First-principles data

Crystal, System, Functional, Remark, Result
amorphous 2:1:2 indium-gallium-zinc oxide, "Zn atom (bonded to 4 O; 3.10 Å from the defect) at an O vacancy (charge +2; the missing O was bonded to 2 In and 1 Zn; nearest metals In at 2.3 Å, In at 2.4 Å, Zn at 2.8 Å, In at 2.8 Å and In at 3.1 Å)", r2SCAN meta-GGA, "not checked against measurements; a learned potential made the glass; without the cell's charged background, about 0.2 eV higher per unit of positive charge; with the core hole its sign may differ", initial-state Zn 1s binding-energy shift (relative to its element's mean in the defect-free film) 0.13 eV; initial-state Zn 1s binding-energy shift (relative to the same atom without the defect) 0.15 eV
Mo adatom on Al/Mo-terminated A15 Mo3Al(100), "unreconstructed, termination with the lowest surface energy", r2SCAN meta-GGA, not checked against measurements; may include the magnetism of the slab's underside; uses lower magnetic states in which it wasn't relaxed; this ideal face wouldn't be stable in equilibrium, "effective formation energy (against the bulk, stoichiometric crystal at 300 °C) 0.65 eV"
HNMe2 adsorbed on bare Co(0001), "coverage 1.19 × 10¹⁴ cm⁻², molecular state", r2SCAN+rVV10, -, deformation energy of the surface 0.15 eV; deformation energy of the adsorbate 0.03 eV; interaction energy of the deformed adsorbate and surface -1.42 eV; nonlocal dispersion term of the adsorption energy -0.35 eV
α-cristobalite SiO2(101) surface with 4.9 single silanol groups per nm², "band of the O-H stretch of OH bonded to Si (one mode per cell) at the reacting site after the step O-H* + Hf(OMe)4 → O-Hf(OMe)3* + MeOH, simulation cell of 1.6 nm²", rev-vdW-DF2, the product may have lower forms, mean length of the stretching bonds 0.974 Å
gaseous Zn(tBu)2⁻, "doublet, anion of: bis(tert-butyl)zinc", ωB97X-D3(BJ), the ion is at best metastable, zero-point energy 6.514 eV
CCCC* → CCC* + C* on Ru(0001), -, harmonic transition-state theory on rev-vdW-DF2, this method missed its lab check on barriers, "log10 of the forward rate constant in s⁻¹ (200 °C) 1.7; log10 of the forward rate constant in s⁻¹ (300 °C) 3.6; log10 of the forward rate constant in s⁻¹ (400 °C) 4.9; log10 of the backward rate constant in s⁻¹ (300 °C, per site at unit coverages) -2.0"
amorphous 5:1:3 indium-gallium-zinc oxide, "H atom (of a hydroxyl; nearest O at 0.975 and 2.15 Å; its O has Zn at 2.02 Å (which has 4 O), In at 2.30 Å (5 O), In at 2.55 Å (6 O)) at interstitial H (charge -1; as a hydroxyl; nearest metals Zn at 2.6 Å, In at 2.6 Å, Zn at 3.0 Å, In at 3.0 Å and In at 3.2 Å)", LAK on r2SCAN geometries, "such values missed their lab check, which had only other elements; a learned potential made the glass; it may ionize in a larger cell; metals trap two of the electrons, and in HSE06 such forms are almost never as stable as charge +1; includes a lasting rearrangement of the glass", quadrupole coupling C_Q of ²H 0.272 MHz; field-gradient asymmetry η 0.02
diffusion of the interstitial C along the coincidence interface of Al3Sc(111) with Ti-terminated TiN(111), "matched at 1:4 surface cells, rotated by 0°, TiN strained by -3.4% and -3.4%", RPBE, the same calculation in r2SCAN missed its lab check; an idealized interface, "migration barrier (along [10-1]) 1.52 eV; migration barrier (along [-12-1]) 1.52 eV; migration barrier in the easiest direction minus the bulk's -0.23 eV; migration barrier in the easiest direction minus the bulk's, plus the segregation energy -0.84 eV"